DFT results

Q: What does DFT (PBEsol) give for CdS3Se2Sn4 [I4mm, no. 107]?
A: The density of states within about 0.2 eV of the Fermi level is 0.080 states/eV per atom.

Q: What does PET-MAD-S 1.6 (machine-learned potential) give for CsF6TiTl [P312, no. 149] (remark: without LO-TO splitting)?
A: The top optical phonon is 573 cm⁻¹.

Task: estimate the r2SCAN meta-GGA result for ordered GaP0.25As0.5Sb0.25 [P-42m, no. 111].
Answer: lowest optical phonon at the zone centre (negative if imaginary) 75.33 cm⁻¹, mean lattice thermal conductivity at 300 K 27.88 W/(m K), lattice thermal conductivity across the c axis at 300 K 27.08 W/(m K), lattice thermal conductivity along the c axis at 300 K 29.46 W/(m K) and mean lattice thermal conductivity at 300 K with a single isotope of each element 28.41 W/(m K)

Q: What does DFT-LDA give for CaCdK2P2 [P-4m2, no. 115]?
A: The energy of formation is -0.7 eV per atom.

Q: What does DFT (PBEsol) give for YHfB4 [P6/mmm] (1 + 1 superlattice)?
A: The elastic constant C33 is 402.3 GPa, the elastic constant C44 is 216.6 GPa, the Drude plasma energy (mean over directions) is 5.442 eV, the Drude plasma energy (in the basal plane) is 5.690 eV, the Drude plasma energy (along c) is 4.909 eV and the resistivity times mean free path, ρλ (mean over directions) is 12.51 10⁻¹⁶ Ω m².

Task: estimate the HSE06 hybrid DFT result for AuHfTi [P4/nmm, no. 129].
Answer: calculated band gap 0.0 eV

Task: estimate the r2SCAN meta-GGA result for MgSiSb2 [I-42d].
Answer: shear modulus (Hill average) 22.92 GPa, Young's modulus (Hill average) 59.46 GPa, elastic constant C11 74.36 GPa, elastic constant C12 36.42 GPa and elastic constant C13 39.65 GPa

Q: What does r2SCAN meta-GGA give for AlAs2B5Sb4 [P3m1, no. 156]?
A: The density is 5.470 g/cm³, the mean distance to the nearest neighbour is 2.215 Å, the lattice constant a is 3.680 Å, the lattice constant c is 18.58 Å and the mean distance from the B site to its 4 nearest neighbours is 2.231 Å.